DFT results

Fe4PdNi5 (space group Pmmm), (110) surface, 4.1 Å film / PBEsol / net moment: 1.6 μB per atom
Zr6AlAs2, (10-10)-oriented film, about 13 Å thick, orientation given in the ordered crystal's axes, with titanium in place of the outermost zirconium / r2SCAN / net moment: 0.2 μB per atom
GdIn (space group R-3m) / PBEsol / net moment: 3.6 μB per atom
NdPt (space group Cmcm), (100) surface plane, 5.8 Å slab / PBEsol / net moment: 1.7 μB per atom
Y6MnAs2 (space group P-62m), (10-10) surface, 13.5 Å film / PBEsol / net moment: 0.0 μB per atom
RuCo2GeSi2 (space group P4mm) / r2SCAN / net moment: 0.3 μB per atom
Hf2VSnSe8 (space group P2/m), sheet, 1 layer / rVV10 (remark: not the ground state) / net moment: 0.1 μB per atom
Sn2NiF6 (space group P-3), (10-10) surface plane, 15.2 Å slab / r2SCAN / net moment: 0.2 μB per atom
Co4Ni (space group Immm) / TM / net moment: 1.5 μB per atom
KCrS2 (space group P-3m1), (11-20) surface, 3.6 Å film / HSEsol / net moment: 0.8 μB per atom
Fe2Pt5Ni3 (space group P4/mmm), (110) surface plane, 7.6 Å slab / r2SCAN / net moment: 1.1 μB per atom
full-Heusler TiCo2Si, (110) surface plane, 4.0 Å slab / PBEsol+SOC (remark: doubtful) / net moment: 0.0 μB per atom
Pd2Ni, (001)-oriented film, thickness ≈ 12 Å, indexed as {110} in the underlying cubic cell, Cu substituted for the outermost Pd / r2SCAN / net moment: 0.4 μB per atom
GdVO4 (space group I41/a), (001) surface, 8.5 Å film / PBEsol / net moment: 1.2 μB per atom
FeSn (space group Cmmm) / r2SCAN / net moment: 1.1 μB per atom
TaMnNi5Rh (space group Pmmm) / PBEsol / net moment: 0.5 μB per atom